CdGaAlSSe3 (P1), -2% biaxial strain in the (001) plane by r2SCAN => V/N 24.9 A^3/atom